orthorhombic Zn$_3$Pt$_3$Si$_2$ [Pmmm] (at 12 GPa) was studied in GGA-PBEsol, where its density of states within about 0.2 eV of the Fermi level equals 0.267 states/eV per atom. Within GGA-PBE, orthorhombic VReIrPt [Pmm2] (-4.5% biaxial strain in the (001) plane, other dimensions held) is found to have a calculated band gap of 0.00 eV. Within GGA-PBEsol, orthorhombic RuW$_2$NbO$_8$ [Cmmm] (at 3 GPa) is found to have a longest distance from Ru to its first shell of neighbours of 2.039 Å and a change in volume of -1.047 %. orthorhombic HfZrSi$_2$O$_8$ [C222] (+1% uniaxial strain along [100]) was studied in GGA-PBE (remark: doubtful), where its lowest optical phonon at the zone centre (negative if imaginary) equals 54.74 cm⁻¹.